First-principles data

DFT-r2SCAN predicts that the (010) surface of Cr3C (space group Pnma) (6.6 Å film) (remark: doubtful) has an average nearest-neighbor distance ⟨d_NN⟩ of 2.029 Å, a slab thickness between the outermost nuclei of 6.115 Å and a closest atom–atom distance of 1.958 Å. DFT-PBEsol predicts that a (100)-cut slab of FeCo2Pt (thickness ~7 Å, Ru replacing the outermost Fe atoms) has an average nearest-neighbor distance ⟨d_NN⟩ of 2.484 Å, a thickness between the outermost atoms of 5.596 Å and a distance from a substituent to the closest unsubstituted atom of the slab of 2.496 Å. DFT-r2SCAN gives hexagonal TaIrRh(10-10) surface (space group P63/mmc) (film thickness 7.6 Å) an average nearest-neighbor distance ⟨d_NN⟩ of 2.500 Å, a slab thickness between the outermost nuclei of 6.195 Å and a closest atom–atom distance of 2.386 Å. DFT-r2SCAN predicts that the (100) surface of CaAuCuGe2 (space group I-4m2) (4.2 Å film) has an average nearest-neighbor distance ⟨d_NN⟩ of 2.502 Å, a slab thickness between the outermost nuclei of 3.661 Å and a closest atom–atom distance of 2.415 Å. DFT-r2SCAN predicts that monoclinic CaIrB(100) surface (space group C2/m) (film thickness 10.4 Å) has an average nearest-neighbor distance ⟨d_NN⟩ of 2.293 Å, a slab thickness between the outermost nuclei of 9.029 Å and a closest atom–atom distance of 1.951 Å. DFT-r2SCAN gives monoclinic CdSnAsSb(010) surface (space group Cc) (film thickness 13.4 Å) an average nearest-neighbor distance ⟨d_NN⟩ of 2.670 Å, a slab thickness between the outermost nuclei of 12.03 Å and a closest atom–atom distance of 2.521 Å. DFT-r2SCAN gives hexagonal RuCu(11-20) surface (space group P-6m2) (film thickness 3.9 Å) an average nearest-neighbor distance ⟨d_NN⟩ of 2.428 Å, a slab thickness between the outermost nuclei of 2.439 Å and a closest atom–atom distance of 2.316 Å. DFT-PBEsol gives a (100)-cut slab of SrPt2ZnGe (around 9 Å in thickness, indices relative to the ordered structure's axes, outermost Pt exchanged for Ni) an average nearest-neighbor distance ⟨d_NN⟩ of 2.539 Å, a thickness between the outermost atoms of 6.324 Å and a distance from a substituent to the closest unsubstituted atom of the slab of 2.289 Å. DFT-r2SCAN gives tetragonal Hf2Zr2NbN5(110) surface (space group I4mm) (film thickness 9.0 Å) an average nearest-neighbor distance ⟨d_NN⟩ of 2.173 Å, a slab thickness between the outermost nuclei of 7.261 Å and a closest atom–atom distance of 2.075 Å. DFT-r2SCAN predicts that tetragonal SrMg2InGe(100) surface (space group I4mm) (film thickness 9.1 Å) has an average nearest-neighbor distance ⟨d_NN⟩ of 2.833 Å, a slab thickness between the outermost nuclei of 6.998 Å and a closest atom–atom distance of 2.601 Å. DFT-PBEsol predicts that a (110)-cut slab of Pd8In (film thickness ~12 Å, {100}-oriented with respect to the parent cubic axes, Cu in place of the outermost Pd) has an average nearest-neighbor distance ⟨d_NN⟩ of 2.628 Å, a thickness between the outermost atoms of 9.437 Å and a distance from a substituent to the closest unsubstituted atom of the slab of 2.547 Å. DFT-PBEsol gives the (11-20) surface of IrCo3 (space group P-6m2) (6.4 Å film) an average nearest-neighbor distance ⟨d_NN⟩ of 2.403 Å, a slab thickness between the outermost nuclei of 5.092 Å and a closest atom–atom distance of 2.293 Å. DFT-r2SCAN predicts that monoclinic TaNbWMo3(001) surface (space group P21/m) (film thickness 8.5 Å) has an average nearest-neighbor distance ⟨d_NN⟩ of 2.646 Å, a slab thickness between the outermost nuclei of 7.582 Å and a closest atom–atom distance of 2.555 Å. DFT-r2SCAN predicts that tetragonal NbRuCu(110) surface (space group I4mm) (film thickness 11.4 Å) has an average nearest-neighbor distance ⟨d_NN⟩ of 2.581 Å, a slab thickness between the outermost nuclei of 9.304 Å and a closest atom–atom distance of 2.470 Å. DFT-PBEsol predicts that tetragonal MnFe2Ni(100) surface (space group I4/mmm) (film thickness 3.5 Å) has an average nearest-neighbor distance ⟨d_NN⟩ of 2.359 Å, a slab thickness between the outermost nuclei of 2.557 Å and a closest atom–atom distance of 2.329 Å. DFT-r2SCAN predicts that hexagonal CoCu2(11-20) surface (space group P-6m2) (film thickness 3.7 Å) has an average nearest-neighbor distance ⟨d_NN⟩ of 2.377 Å, a slab thickness between the outermost nuclei of 2.427 Å and a closest atom–atom distance of 2.195 Å. DFT-r2SCAN gives orthorhombic Y2Rh2In(010) surface (space group Immm) (film thickness 11.6 Å) an average nearest-neighbor distance ⟨d_NN⟩ of 2.703 Å, a slab thickness between the outermost nuclei of 10.75 Å and a closest atom–atom distance of 2.472 Å. DFT-PBEsol gives a (100)-cut slab of RuRh3 (thickness ~8 Å, Fe replacing the outermost Ru atoms) an average nearest-neighbor distance ⟨d_NN⟩ of 2.578 Å, a thickness between the outermost atoms of 5.559 Å and a distance from a substituent to the closest unsubstituted atom of the slab of 2.566 Å. DFT-r2SCAN gives hexagonal Ti3Ni3GeSi2(10-10) surface (space group P-62m) (film thickness 5.3 Å) an average nearest-neighbor distance ⟨d_NN⟩ of 2.404 Å, a slab thickness between the outermost nuclei of 4.253 Å and a closest atom–atom distance of 2.300 Å. DFT-HSE06 predicts that monoclinic NaVF4(001) surface (space group P21/c) (film thickness 7.3 Å) has an average nearest-neighbor distance ⟨d_NN⟩ of 1.940 Å, a slab thickness between the outermost nuclei of 6.545 Å and a closest atom–atom distance of 1.830 Å. DFT-r2SCAN gives the (100) surface of CoPt4Ni4 (space group I4/mmm) (11.9 Å film) an average nearest-neighbor distance ⟨d_NN⟩ of 2.542 Å, a slab thickness between the outermost nuclei of 10.57 Å and a closest atom–atom distance of 2.363 Å. DFT-r2SCAN gives the (11-20) surface of Ti6NO2 (space group P-31m) (5.1 Å film) an average nearest-neighbor distance ⟨d_NN⟩ of 2.002 Å, a slab thickness between the outermost nuclei of 3.816 Å and a closest atom–atom distance of 1.955 Å. DFT-r2SCAN predicts that the (10-10) surface of SrAu6Si (space group R-3m) (3.9 Å film) has an average nearest-neighbor distance ⟨d_NN⟩ of 2.532 Å, a slab thickness between the outermost nuclei of 3.337 Å and a closest atom–atom distance of 2.397 Å. DFT-r2SCAN predicts that cubic HfZrRuCo(110) surface (space group F-43m) (film thickness 9.0 Å) has an average nearest-neighbor distance ⟨d_NN⟩ of 2.690 Å, a slab thickness between the outermost nuclei of 6.978 Å and a closest atom–atom distance of 2.614 Å. DFT-r2SCAN gives the (11-20) surface of RuNi (space group P3m1) (3.9 Å film) an average nearest-neighbor distance ⟨d_NN⟩ of 2.381 Å, a slab thickness between the outermost nuclei of 2.486 Å and a closest atom–atom distance of 2.270 Å. DFT-r2SCAN predicts that tetragonal ZrV2Ga4(101) surface (space group I4/mmm) (film thickness 12.0 Å) has an average nearest-neighbor distance ⟨d_NN⟩ of 2.546 Å, a slab thickness between the outermost nuclei of 10.55 Å and a closest atom–atom distance of 2.412 Å. DFT-r2SCAN gives the (010) surface of NbMoAl6 (space group C2/m) (9.7 Å film) an average nearest-neighbor distance ⟨d_NN⟩ of 2.650 Å, a slab thickness between the outermost nuclei of 7.811 Å and a closest atom–atom distance of 2.528 Å. DFT-HSE06 gives a (100)-oriented surface of orthorhombic BaSO4 (barium sulfate) (space group Pnma) (film thickness 8.8 Å) an average nearest-neighbor distance ⟨d_NN⟩ of 1.673 Å, a slab thickness between the outermost nuclei of 8.248 Å and a closest atom–atom distance of 1.454 Å. DFT-r2SCAN predicts that a (0001)-oriented surface of rhombohedral Mg3Bi2 (magnesium bismuthide) (space group R-3c) (film thickness 17.2 Å) has an average nearest-neighbor distance ⟨d_NN⟩ of 2.881 Å, a slab thickness between the outermost nuclei of 17.43 Å and a closest atom–atom distance of 2.784 Å. DFT-r2SCAN predicts that tetragonal Ta2NbWC4(110) surface (space group P4mm) (film thickness 6.6 Å) has an average nearest-neighbor distance ⟨d_NN⟩ of 2.133 Å, a slab thickness between the outermost nuclei of 4.642 Å and a closest atom–atom distance of 2.007 Å. HSE06+D3 gives a 2D sheet of triclinic InSe3 (space group P1) (number of layers: 2) an average nearest-neighbor distance ⟨d_NN⟩ of 2.440 Å, a thickness between the outermost atoms of 11.22 Å and an average interlayer distance d of 6.588 Å. DFT-r2SCAN gives monoclinic RhPt2Ge4(010) surface (space group C2/m) (film thickness 5.0 Å) an average nearest-neighbor distance ⟨d_NN⟩ of 2.430 Å, a slab thickness between the outermost nuclei of 3.349 Å and a closest atom–atom distance of 2.410 Å.